amorphous HfO2 between W(110) electrodes, Hf atom (bonded to 5 O at 2.05 to 2.17 Å and 1 W at 3.32 Å; 2.7 Å into the amorphous HfO2 from the electrode's outer plane) in a stack
functional: r2SCAN meta-GGA
remark: one small model of the interface; the stack has a lower, rebuilt form
ground-state Bader charge of Hf: 2.38 e
number of electrons gained by the core-ionized atom in bands within ~1 eV of EF: 0.53

m-HfO₂, substitutional P on the O site, charge +1, on the O site with 3 Hf at 2.04 to 2.14 Å, atom: Hf with 6 O at 2.04 to 2.23 Å and 1 P at 2.48 Å, 2.3 Å from the defect
functional: r2SCAN meta-GGA
ground-state Bader charge of Hf: 2.48 e
Bader charge difference Δq of Hf (defective minus pristine crystal): -0.17 e

hydroxylated α-cristobalite SiO₂(101) (single silanols, 4.9 OH/nm²), Hf atom (in C2H8GaHfO3; bonded to 3 O, and to 2 O of the surface) of the adsorbed product of the step Hf-O-H* + GaMe3 → Hf-O-GaMe2* + CH4 (earlier: HfCl4 binds at O-H and loses Cl as HCl, then H2O replaces the grafted group's Cl with OH, releasing HCl (three times)), coverage 0.61 per nm²
functional: r2SCAN on r2SCAN+rVV10 geometries
remark: the product may have lower forms
ground-state Bader charge of Hf: 2.60 e
Bader charge on Hf in the core-hole state, including the charge of the hole: 2.77 e
increase in the adsorbate's Bader electron population with the core hole (an overestimate of the charge transfer): 0.32

0.25 ML O(hcp)/Ru(0001)-(2×2), Hf atom (in C6H18HfN3; bonded to 3 N, and to O and 2 Ru of the surface) of the adsorbed product of the step Hf(NMe2)4 → Hf(NMe2)3* + NMe2*, coverage 0.99 per nm²
functional: r2SCAN on r2SCAN+rVV10 geometries
remark: the product may have lower forms
ground-state Bader charge of Hf: 2.26 e
Bader charge on Hf in the core-hole state, including the charge of the hole: 2.12 e
increase in the adsorbate's Bader electron population with the core hole (an overestimate of the charge transfer): 0.91